Computed values

Li3CoO4 (Cmmm), constrained to the Li3IrO4 lattice by HISS → net magnetic moment 0.25 μB/atom
MnRu2Al (R-3m) by N12 → net magnetic moment 0.00 μB/atom
Sr2MnO3 (Immm), -0.5% axial strain in the [010] direction by r2SCAN → net magnetic moment 0.58 μB/atom
TiNiCo4 (F-43m) by optB88-vdW → net magnetic moment 0.87 μB/atom
PtNi3O6 (R3) by HSE06 → net magnetic moment 0.00 μB/atom
Ba2LaFeO6 (Fm-3m) by EV93 (remark: not the ground state) → net magnetic moment 0.30 μB/atom
AuFeI4 (I-4) by TASK (remark: not the ground state) → net magnetic moment 0.83 μB/atom
ScVF6 (Fm-3m) by rSCAN → net magnetic moment 0.25 μB/atom